Calculated properties

| Crystal | Symmetry | System | Functional | Remark | Result |
|---|---|---|---|---|---|
| As2Se2S | C2/m | F(Se) defect, Wyck. 4i, x/a = 0.48, y/b = 0, z/c = 0.72 | hybrid DFT (HSE06) | - | (+/-) level relative to the valence band maximum 0.73 eV; (+/-) level's depth below the conduction band minimum 0.38 eV |
| ordered In0.125Ga0.875As | F-43m | As(Ga) defect, Wyckoff position 24g (0.0, 0.25, 0.25) | hybrid DFT (HSE06) | further charges may be stable | (2+/+) level relative to the valence band maximum 0.40 eV; (2+/+) level's depth below the conduction band minimum 0.65 eV; (+/0) level relative to the valence band maximum 0.74 eV; (+/0) level's depth below the conduction band minimum 0.31 eV |
| MgHg2Se3 | Imm2 | Hg on Se's site, site 4d at 0 0.16 0.25 | r2SCAN+rVV10 with HSE06 band edges | - | (2+/+) level relative to the valence band maximum 0.95 eV; (2+/+) level's depth below the conduction band minimum 0.02 eV; (+/0) level relative to the valence band maximum 0.96 eV; (+/0) level's depth below the conduction band minimum 0.01 eV |
| Zn3BeSe4 | I-42m | Al(Be) defect | hybrid DFT (HSE06) | - | (+/0) level relative to the valence band maximum 2.95 eV; (+/0) level's depth below the conduction band minimum 0.03 eV |
| GeSeS | P21/c | Ge vacancy | r2SCAN+rVV10 with HSE06 band edges | further charges may be stable | (2+/0) level relative to the valence band maximum 0.98 eV; (2+/0) level's depth below the conduction band minimum 1.63 eV; (0/-) level relative to the valence band maximum 1.64 eV; (0/-) level's depth below the conduction band minimum 0.98 eV; (-/2-) level relative to the valence band maximum 1.80 eV; (-/2-) level's depth below the conduction band minimum 0.81 eV |
| Hf2ON2 | P1 | Va(O) defect, at (0.56, 0.03, 0.78), Wyckoff 1a | DD-RSH-CAM | further charges may be stable | (2+/+) level relative to the valence band maximum 1.94 eV; (2+/+) level's depth below the conduction band minimum 1.60 eV; (+/0) level relative to the valence band maximum 2.39 eV; (+/0) level's depth below the conduction band minimum 1.15 eV |
| bismuthinite (Bi2S3) | - | P(S) defect, 4c lattice site at (0.05, 0.25, 0.63) in reduced coordinates | r2SCAN+rVV10 with HSE06 band edges | - | (3+/-) level relative to the valence band maximum 0.97 eV; (3+/-) level's depth below the conduction band minimum 1.01 eV |
| Nb2MoO8 | P1 | H(i) defect | DD-RSH-CAM | - | (+/0) level relative to the valence band maximum 4.18 eV; (+/0) level's depth below the conduction band minimum 0.19 eV |
| Ba3ZnNb2O9 | P-3m1 | Ti(Nb) defect | r2SCAN with HSE06 band edges | - | (+/-) level relative to the valence band maximum 1.04 eV; (+/-) level's depth below the conduction band minimum 3.31 eV |
| RbTmO2 | R-3m | Tm(i) defect | r2SCAN with HSE06 band edges | further charges may be stable; 4f levels left out | (3+/+) level relative to the valence band maximum 3.60 eV; (3+/+) level's depth below the conduction band minimum 1.55 eV |
| InGaZnO4 | P2/m | (N(O) + Zn(Ga)) complex, ordered alloy structure | hybrid DFT (HSE06) | N_O–Zn_Ga(+3) may not be converged; the host may rearrange around N_O–Zn_Ga(+2) | (3+/2+) level relative to the valence band maximum 1.42 eV; (3+/2+) level's depth below the conduction band minimum 1.56 eV |
| La2NBr2F | Ibam | Mg(La) defect | r2SCAN with HSE06 band edges | - | (+/0) level relative to the valence band maximum 0.93 eV; (+/0) level's depth below the conduction band minimum 2.83 eV; (0/-) level relative to the valence band maximum 0.98 eV; (0/-) level's depth below the conduction band minimum 2.79 eV |
| SnS2 | Fd-3m | Ga(Sn) defect | r2SCAN with HSE06 band edges | - | (+/0) level relative to the valence band maximum 0.57 eV; (+/0) level's depth below the conduction band minimum 1.50 eV; (0/-) level relative to the valence band maximum 0.67 eV; (0/-) level's depth below the conduction band minimum 1.41 eV |
| 2H delafossite CuInO2 | - | Mg(Cu) defect | r2SCAN with HSE06 band edges | - | (+/0) level relative to the valence band maximum 1.58 eV; (+/0) level's depth below the conduction band minimum 0.10 eV |
| InF3 | R-3c | interstitial Li | DD-RSH-CAM | further charges may be stable | (+/0) level relative to the valence band maximum 10.09 eV; (+/0) level's depth below the conduction band minimum 0.31 eV |
| ThOSe | P4/nmm | F on Se's site | hybrid DFT (HSE06) | - | (+/0) level relative to the valence band maximum 1.60 eV; (+/0) level's depth below the conduction band minimum 0.01 eV |